{"formula": "low-density a-InGaZnO4 model with ρ = 4.75 g·cm⁻³", "case": "Ga atom (neighbours O at 1.81, 1.89 and 1.97 Å; H at 1.53 Å; nearest metal In at 3.09 Å; 1.53 Å from the defect) at interstitial H (charge -1; as H on metal; nearest metals Ga at 1.5 Å, Ga at 3.2 Å and In at 4.0 Å)", "xc": "HSE06 ΔSCF on r2SCAN geometries", "remark": "not checked against measurements; a learned potential made the glass; usually not the lowest form at this charge; without the cell's charged background, about 0.2 eV higher per unit of positive charge", "Ga 2p core-level binding energy shift relative to the Ga average in the defect-free film [eV]": -0.06}